DFT results

orthorhombic TiW2NbO8 (Cmm2), (010) facet, 3.4 Å film by HSE06 (remark: doubtful) → WF 5.1 eV
rhombohedral CaCoNi2Ga4 (R-3m), (11-20) facet, 4.0 Å film by PBEsol → WF 4.2 eV
CoPtCu (I4mm), (100) surface, 10.6 Å film by N12 → WF 4.4 eV
hexagonal Mn3Sn (P63/mmc), (0001) facet, 4.2 Å film by r2SCAN (remark: doubtful) → WF 4.3 eV
tetragonal PtAu4Cu5 (P4/mmm), (110) facet, 7.9 Å film by r2SCAN+rVV10+SOC → WF 5.1 eV
hexagonal ScZrSnC (P-6m2), (11-20) facet, 6.7 Å film by LDA → WF 3.3 eV
orthorhombic Au3CuIn (Pmmn), (001) facet, 15.6 Å film by r2SCAN+SOC → WF 4.2 eV
NbAuSe2 (P63/mmc), (10-10) surface, 8.9 Å film by HSE06 (remark: doubtful) → WF 4.3 eV
Au4Cu4Ge (I4/mmm), (001) surface, 7.5 Å film by r2SCAN (remark: doubtful) → WF 4.9 eV
rhombohedral Mg4NiAu2 (R-3m), (10-10) facet, 6.4 Å film by HSE06 → WF 3.6 eV
cubic MgZrPd2 (Fm-3m), (110) facet, 9.2 Å film by mBEEF → WF 4.0 eV
trigonal Li2UN2 (P-3m1), (11-20) facet, 6.9 Å film by r2SCAN → WF 2.5 eV
cubic MgAuSb (F-43m), (110) facet, 9.1 Å film by r2SCAN → WF 4.0 eV
orthorhombic PdAg5 (Cmmm), (100) facet, 6.1 Å film by r2SCAN+SOC → WF 4.3 eV
hexagonal BaPdP (P-6m2), (11-20) facet, 6.2 Å film by PBEsol → WF 3.0 eV
orthorhombic SrAg2InGa (Imm2), (010) facet, 4.5 Å film by PBEsol → WF 3.6 eV